a-SiO₂ slab with 4.1 surface OH per nm², reaction Ru(tmm)(CO)3 → Ru(tmm)(CO)2* + CO (Ru(tmm)(CO)3 = tricarbonyl(trimethylenemethane)ruthenium) at a full inhibitor layer of octylphosphonic acid (bound by OctPO3H2 + OH* → PC8H18O3* + H2O; 4.1 per nm²), less one molecule per cell,, 1.45 nm² cell
functional: HSE06-D3(BJ)//r2SCAN+rVV10
remark: not checked against measurements; a higher saddle may lie on the way; from a constrained structure, not a true saddle; one patch of a glass that a learned potential made; the reference layer relaxed to a lower form; the slab has a lower form
apparent activation energy relative to the separated reactants: 1.96 eV
transition-state energy relative to the adsorbed state: 2.51 eV
change in transition-state energy due to the inhibitor (inhibited − uninhibited, most favorable site on each): 1.02 eV

bare TiN(100), reaction [C6H6N]* + Ru(cymene)(chd) → [C6H6N]Ru(cymene)* + chd (Ru(cymene)(chd) = (1,3-cyclohexadiene)(p-cymene)ruthenium) at a full inhibitor layer of aniline (bound by aniline → C6H6N* + ½ H2; 4.5 per nm²), 1.78 nm² cell, gas at 10 Pa
functional: transition-state theory on rev-vdW-DF2//r2SCAN+rVV10
remark: not checked against measurements; from a constrained structure, not a true saddle; with estimated vibrations
base-10 logarithm of the unimolecular rate constant from the adsorbed state in s⁻¹ at 250 °C: -50.4

a-HfO₂ slab with 6.7 surface OH per nm², reaction [C4H9S]* + InMe3 → Me* + [C4H9S]InMe2 (InMe3 = trimethylindium) at a full inhibitor layer of butanethiol (bound by BuSH + OH* → C4H9S* + H2O; 3.3 per nm²), less one molecule per cell,, 1.19 nm² cell, gas at 10 Pa
functional: transition-state theory on HSE06-D3(BJ)//r2SCAN+rVV10
remark: not checked against measurements; no saddle was found; one patch of a glass that a learned potential made; the products lie above the transition state; with estimated vibrations
log10 of the site-normalized net reaction rate in s⁻¹ at 150 °C, with competing channels neglected: -17.4
log10 of the site-normalized net reaction rate in s⁻¹ at 250 °C, with competing channels neglected: -13.0
log10 of the site-normalized net reaction rate in s⁻¹ at 350 °C, with competing channels neglected: -10.0

clean Cu(111), reaction [C6H5N]H* + SiH2(NEt2)2 → [C6H5N]SiH2(NEt2)* + HNEt2 (SiH2(NEt2)2 = bis(diethylamino)silane) at a full inhibitor layer of aniline (bound by aniline → C6H6N* + ½ H2; 5.4 per nm²), less one molecule per cell,, 1.48 nm² cell
functional: r2SCAN+rVV10
remark: an unconfirmed saddle
shorter reacting H–N bond distance at the saddle point: 1.19 Å
longer of the two H-N distances involved in the reaction at the transition state: 1.40 Å
shorter reacting Si–N bond distance at the saddle point: 1.82 Å
longer of the two Si-N distances involved in the reaction at the transition state: 3.17 Å

clean Ru(0001), reaction NiCp2 → C10H9Ni* + H* (by C-H scission; NiCp2 = bis(cyclopentadienyl)nickel) at a full inhibitor layer of aniline (bound by aniline → C6H6N* + ½ H2; 1.9 per nm²), 1.57 nm² cell
functional: optB88-vdW//r2SCAN+rVV10
remark: not checked against measurements; the top may be a constrained point on the way into the layer
apparent activation energy relative to the separated reactants: -0.63 eV
change in transition-state energy due to the inhibitor (inhibited − uninhibited, most favorable site on each): 2.60 eV

clean W(110), H2O adsorbed on a full inhibitor layer of CF3COOH (bound by CF3COOH → C2OF3* + O* + ½ H2; 3.4 per nm²), 1.48 nm² cell
functional: r2SCAN+rVV10
remark: this method missed its lab check on layers' densities and losses
energy change on adsorption of the intact molecule (negative if bound): -0.91 eV